DFT results

isolated Au adatom at the B-type step (triangular microfacet) on Cu(111) | transition-state theory on r2SCAN+rVV10 (remark: this method missed its lab check on barriers; only a scale, as the barrier is under 3 kT) | single-path rate of terrace migration by hopping at 25 °C: 1.2e+11 s⁻¹ | single-path rate of terrace migration by hopping at 100 °C: 1.9e+11 s⁻¹ | single-path rate of terrace migration by hopping at 250 °C: 3.2e+11 s⁻¹ | single-path rate of terrace migration by hopping at 400 °C: 4.3e+11 s⁻¹
single Ru atom adsorbed at a close-packed step of Rh(100) | transition-state theory on PBEsol (remark: the same calculation in r2SCAN+rVV10 missed its lab check on barriers; functionals disagree on its spin) | single-path rate of terrace migration by hopping at 25 °C: 8.3e-08 s⁻¹ | single-path rate of terrace migration by hopping at 100 °C: 0.00070 s⁻¹ | single-path rate of terrace migration by hopping at 250 °C: 21 s⁻¹ | single-path rate of terrace migration by hopping at 400 °C: 6400 s⁻¹
single Au atom adsorbed at an A-type, square-microfaceted step of Al(111) | transition-state theory on r2SCAN+rVV10 (remark: this method missed its lab check on barriers) | single-path rate of terrace migration by hopping at 25 °C: 6.1e+09 s⁻¹ | single-path rate of terrace migration by hopping at 100 °C: 1.8e+10 s⁻¹ | single-path rate of terrace migration by hopping at 250 °C: 6.4e+10 s⁻¹
isolated Ir adatom at the B-type step (triangular microfacet) on Ru(0001) | transition-state theory on r2SCAN+rVV10 with PBEsol's prefactor (remark: this method missed its lab check on barriers; the program warned about an electronic state; the slab's magnetism may be an artefact) | single-path rate of terrace migration by hopping at 25 °C: 170 s⁻¹ | single-path rate of terrace migration by hopping at 100 °C: 19000 s⁻¹ | single-path rate of terrace migration by hopping at 250 °C: 4.2e+06 s⁻¹ | single-path rate of terrace migration by hopping at 400 °C: 8.3e+07 s⁻¹